Computed values

Compound, Symmetry, Case, Method, Result
IrPTe, "Pbca, #61", 600 K, r²SCAN, "lattice thermal conductivity 12 W/m-K; isotopically pure κph 12 W/m-K; polycrystalline lattice thermal conductivity (100 nm grain size) 7.1 W/m-K; lattice thermal diffusivity αL 5.5 mm²/s; CV/V 2.13 MJ/(m³ K); anharmonic linewidth/frequency (heat-capacity-weighted, %) 0.49"
LaAu3Sc4O12, "Im-3, #204", 600 K, r²SCAN, "lattice thermal conductivity 7.1 W/m-K; isotopically pure κph 7.2 W/m-K; polycrystalline lattice thermal conductivity (100 nm grain size) 4.7 W/m-K; lattice thermal diffusivity αL 2.2 mm²/s; CV/V 3.20 MJ/(m³ K); anharmonic linewidth/frequency (heat-capacity-weighted, %) 2.4"
AgCd2AlS4, "I-42m, #121", 300 K, r²SCAN, "lattice thermal conductivity (κl) along [100] 2.2 W/m-K; κ_lat (b axis) 2.2 W/m-K; κL,c 2.1 W/m-K"
Cu3AsSe3S, "Cm, #8", 300 K, r²SCAN, "lattice thermal conductivity (κl) along [100] 3.9 W/m-K; κ_lat (b axis) 4.1 W/m-K; κL,c 3.8 W/m-K"
KEuMo2O8, "P-1, #2", 300 K, r²SCAN, "lattice thermal conductivity 1.5 W/m-K; isotopically pure κph 1.5 W/m-K; polycrystalline lattice thermal conductivity (100 nm grain size) 1.3 W/m-K; lattice thermal diffusivity αL 0.69 mm²/s; CV/V 2.19 MJ/(m³ K); anharmonic linewidth/frequency (heat-capacity-weighted, %) 3.0"
ordered Sc0.25Al0.75N, "Cm, #8", 300 K, r²SCAN, "lattice thermal conductivity 85 W/m-K; isotopically pure κph 85 W/m-K; polycrystalline lattice thermal conductivity (100 nm grain size) 38 W/m-K; lattice thermal diffusivity αL 36 mm²/s; CV/V 2.36 MJ/(m³ K); anharmonic linewidth/frequency (heat-capacity-weighted, %) 0.31"
AgPtO2, P2/m, at 300 K, r²SCAN, "lattice thermal conductivity 9.5 W/m-K; isotopically pure κph 9.6 W/m-K; polycrystalline lattice thermal conductivity (100 nm grain size) 7.5 W/m-K; lattice thermal diffusivity αL 3.9 mm²/s; CV/V 2.41 MJ/(m³ K); anharmonic linewidth/frequency (heat-capacity-weighted, %) 3.9"
DyP5, "P2_1/m, #11", 600 K, r²SCAN, "lattice thermal conductivity 3.7 W/m-K; isotopically pure κph 3.7 W/m-K; polycrystalline lattice thermal conductivity (100 nm grain size) 2.4 W/m-K; lattice thermal diffusivity αL 1.9 mm²/s; CV/V 1.95 MJ/(m³ K); anharmonic linewidth/frequency (heat-capacity-weighted, %) 2.1"
Gd4Zr3O12, "P-1, #2", 600 K, r²SCAN, "lattice thermal conductivity (κl) along [100] 3.2 W/m-K; κ_lat (b axis) 3.5 W/m-K; κL,c 2.8 W/m-K"
Dy2CuB8O16, "P2_1/c, #14", 300 K, r²SCAN, "lattice thermal conductivity 4.1 W/m-K; isotopically pure κph 4.2 W/m-K; polycrystalline lattice thermal conductivity (100 nm grain size) 3.3 W/m-K; lattice thermal diffusivity αL 1.7 mm²/s; CV/V 2.40 MJ/(m³ K); anharmonic linewidth/frequency (heat-capacity-weighted, %) 1.8"
BaSrGaGeN, "P2_1/m, #11", 300 K, r2SCAN+rVV10, "lattice thermal conductivity (κl) along [100] 2.5 W/m-K; κ_lat (b axis) 4.6 W/m-K; κL,c 2.2 W/m-K"
InGa2CrS6, "C2/c, #15", 300 K, r²SCAN, "lattice thermal conductivity 2.2 W/m-K; isotopically pure κph 2.2 W/m-K; polycrystalline lattice thermal conductivity (100 nm grain size) 1.2 W/m-K; lattice thermal diffusivity αL 1.2 mm²/s; CV/V 1.82 MJ/(m³ K); anharmonic linewidth/frequency (heat-capacity-weighted, %) 4.0"